DFT results

r²SCAN with HSE06 band edges predicts that B vacancy in dolomite-type BaTi(BO3)2 in R-3 (remark: The perfect crystal gains by a distortion that a defect or a carrier set off in another calculation, so it is probably unstable at 0 K, and these numbers are for the undistorted form) has a number of unpaired electrons (q = +2) of 1, a number of unpaired electrons (q = +1) of 0.00, a number of unpaired electrons (q = 0) of 1, a number of unpaired electrons (q = -1) of 0.00 and a number of unpaired electrons (q = -3) of 0.00.
r²SCAN with HSE06 band edges predicts that aluminum on the tin site (AlSn) in AgSnO(PO4) in C2/c (remark: further charges may be stable) has a number of unpaired electrons (q = 0) of 1 and a number of unpaired electrons (q = -1) of 0.00.
r²SCAN with HSE06 band edges gives a tin antisite on the magnesium site (SnMg) in Ag2MgSnS4 in P-42m (remark: further charges may be stable) a number of unpaired electrons (q = +2) of 0.00, a number of unpaired electrons (q = +1) of 1 and a number of unpaired electrons (q = 0) of 0.00.
r²SCAN+rVV10 with HSE06 band edges predicts that a selenium antisite on the indium site (SeIn) in lithium indium diselenide in Pna2_1 has a number of unpaired electrons (q = +1) of 0.00, a number of unpaired electrons (q = 0) of 1, a number of unpaired electrons (q = -1) of 0.00 and a number of unpaired electrons (q = -3) of 0.00.
r²SCAN with HSE06 band edges predicts that lithium on the magnesium site (LiMg) in AgMg2InS4 in I-42m (remark: further charges may be stable) has a number of unpaired electrons (q = 0) of 1 and a number of unpaired electrons (q = -1) of 0.00.
r²SCAN with HSE06 band edges predicts that Si on V's site in HfV2O7 in Pa-3 (remark: further charges may be stable) has a number of unpaired electrons (q = 0) of 1 and a number of unpaired electrons (q = -1) of 0.00.
r²SCAN with HSE06 band edges gives a missing oxygen atom (VO) in Al3O3N in R-3m a number of unpaired electrons (q = +2) of 0.00, a number of unpaired electrons (q = +1) of 1, a number of unpaired electrons (q = 0) of 0.00 and a number of unpaired electrons (q = -1) of 1.
r²SCAN with HSE06 band edges gives a missing nitrogen atom (VN) in ordered In0.5Al0.5N in Pmc2_1 (Wyckoff position 2a (0, 0.19, 0.59)) (remark: further charges may be stable) a number of unpaired electrons (q = +3) of 0.00, a number of unpaired electrons (q = +2) of 1 and a number of unpaired electrons (q = +1) of 0.00.
r²SCAN with HSE06 band edges predicts that a missing oxygen atom (VO) in orthorhombic cesium sulfate (Wyckoff position 4c at (0.44, 0.25, 0.59)) (remark: further charges may be stable; From another starting structure this defect rearranged the whole cell, so a lower form exists, its energies are upper limits, and its levels may be wrong) has a number of unpaired electrons (q = +1) of 1 and a number of unpaired electrons (q = 0) of 0.00.
r²SCAN with HSE06 band edges gives fluorine on the oxygen site (FO) in strontium peroxide in Pnma (Wyckoff position 4c at (0.37, 0.25, 0.57)) (remark: further charges may be stable) a number of unpaired electrons (q = 0) of 1 and a number of unpaired electrons (q = -1) of 0.00.
r²SCAN with HSE06 band edges predicts that chromium on the calcium site (CrCa) in antifluorite dicalcium germanide has a number of unpaired electrons (q = +2) of 2, a number of unpaired electrons (q = +1) of 3, a number of unpaired electrons (q = 0) of 4 and a number of unpaired electrons (q = -1) of 5.
r²SCAN+rVV10 with HSE06 band edges predicts that manganese on the silicon site (MnSi) in SiSeS in C2/m has a number of unpaired electrons (q = 0) of 3, a number of unpaired electrons (q = -1) of 4 and a number of unpaired electrons (q = -2) of 5.
r²SCAN with HSE06 band edges predicts that Mg on Y's site in X2-Y2SiO5 in C2/c (site 8f at 0.14 0.12 0.84) (remark: further charges may be stable) has a number of unpaired electrons (q = +2) of 1, a number of unpaired electrons (q = 0) of 1 and a number of unpaired electrons (q = -1) of 0.00.
r²SCAN+rVV10 with HSE06 band edges gives nitrogen on the selenium site (NSe) in γ-gallium selenide (Wyckoff position 3a (0, 0, 0.29)) a number of unpaired electrons (q = 0) of 1 and a number of unpaired electrons (q = -1) of 0.00.
r²SCAN+rVV10 with HSE06 band edges predicts that nitrogen on the sulfur site (NS) in Rb2GeS3 in C2/m (at (x, y, z) = (0, 0.26, 0), Wyckoff 4g) has a number of unpaired electrons (q = +2) of 1, a number of unpaired electrons (q = +1) of 0.00, a number of unpaired electrons (q = 0) of 1 and a number of unpaired electrons (q = -1) of 0.00.
r²SCAN with HSE06 band edges predicts that Al on Zn's site in ZnTi(BO3)2 in P21/c (remark: further charges may be stable) has a number of unpaired electrons (q = +1) of 0.00 and a number of unpaired electrons (q = 0) of 1.